DFT results

Task: estimate the r²SCAN result for NaBO2 in Pna21.
Answer: total magnetic moment per atom 0.00 μ_B/atom

Q: What does r²SCAN give for Rh₂MgO₆ in P4₂/mnm?
A: The total magnetic moment per atom is 0.00 μ_B/atom.

Task: estimate the HSEsol result for Y₂BaSe₄ in Cm.
Answer: total magnetic moment per atom 0.00 μ_B/atom

Task: estimate the r²SCAN result for TiV2O4 in Cmmm.
Answer: total magnetic moment per atom 0.00 μ_B/atom

Q: What does r²SCAN give for Ga₂EuSe₄ in Cccm (remark: the magnetic order is undecided)?
A: The total magnetic moment per atom is 0.00 μ_B/atom.

Task: estimate the r²SCAN+D4 result for boron oxyfluoride (BOF) in Pmc2₁.
Answer: total magnetic moment per atom 0.00 μ_B/atom

Task: estimate the r²SCAN result for LN-type zinc metatitanate.
Answer: total magnetic moment per atom 0.00 μ_B/atom

Q: What does r²SCAN give for GaCuBr₄ in P4̄2c?
A: The total magnetic moment per atom is 0.00 μ_B/atom.

Task: estimate the GGA-PBE result for Hg₃Te₂Br₂ in I2₁3.
Answer: total magnetic moment per atom 0.00 μ_B/atom

Task: estimate the GGA-PBE result for MgZr2H6 in P-3m1.
Answer: total magnetic moment per atom 0.00 μ_B/atom

Q: What does GGA-PBE give for V₂YB₆ in Immm?
A: The total magnetic moment per atom is 0.00 μ_B/atom.

Q: What does rev-vdW-DF2 give for aleksite (Bi₂PbTe₂S₂)?
A: The total magnetic moment per atom is 0.00 μ_B/atom.

Task: estimate the r²SCAN result for BeNaN in Pnma.
Answer: total magnetic moment per atom 0.00 μ_B/atom

Task: estimate the GGA-PBE result for Ni₃WC in Pm3̄m.
Answer: total magnetic moment per atom 0.31 μ_B/atom

Task: estimate the r²SCAN+rVV10 result for Y(OH)S in P21/m.
Answer: total magnetic moment per atom 0.00 μ_B/atom

Task: estimate the GGA-PBE result for Mn₃Ge in P6₃/mmc.
Answer: total magnetic moment per atom 0.00 μ_B/atom
Measurements on Mn3Ge (D0_22, I4/mmm) find a saturation moment per atom of 0.23 μB (298 K, composition Mn3.4Ge).

Q: What does r²SCAN give for Bi₂OCl₂F₂ in C2/m?
A: The total magnetic moment per atom is 0.00 μ_B/atom.

Q: What does GGA-PBE give for CrCaF₄ in I4/mcm?
A: The total magnetic moment per atom is 0.00 μ_B/atom.

Q: What does r²SCAN give for CeGdNiCu in Amm2?
A: The total magnetic moment per atom is 2.18 μ_B/atom.

Q: What does HSE give for Li2SrCaF6 in Cm?
A: The total magnetic moment per atom is 0.00 μ_B/atom.

Task: estimate the GGA-PBE result for Al₃C₂N₃ in Cm.
Answer: total magnetic moment per atom 0.00 μ_B/atom

Task: estimate the HSEsol result for ScCuBaS₃ in Cmcm.
Answer: total magnetic moment per atom 0.00 μ_B/atom

Task: estimate the r²SCAN+U result for VNbF₆ in R3̄.
Answer: total magnetic moment per atom 0.38 μ_B/atom

Q: What does r²SCAN give for Pt₂SrAs₂ in P2₁/c?
A: The total magnetic moment per atom is 0.00 μ_B/atom.

Q: What does GGA-PBE give for VBaLiS₄ in I222?
A: The total magnetic moment per atom is 0.00 μ_B/atom.

Q: What does r²SCAN give for B4SeS3 in P-3m1?
A: The total magnetic moment per atom is 0.00 μ_B/atom.

Task: estimate the r²SCAN result for CeNBr in P4/nmm.
Answer: total magnetic moment per atom 0.00 μ_B/atom

Q: What does vdW-DF3-opt2 give for AlReCa₂P₂ in Ibam?
A: The total magnetic moment per atom is 0.00 μ_B/atom.

Q: What does GGA-PBE give for CoMn₃B₄ in Pm?
A: The total magnetic moment per atom is 0.73 μ_B/atom.

Task: estimate the GGA-PBE result for AuYH₂ in P6̄m2.
Answer: total magnetic moment per atom 0.00 μ_B/atom

Task: estimate the r²SCAN result for AuLaSb in P6₃/mmc.
Answer: total magnetic moment per atom 0.00 μ_B/atom

Q: What does r²SCAN give for full-Heusler Pd₂YSb?
A: The total magnetic moment per atom is 0.00 μ_B/atom.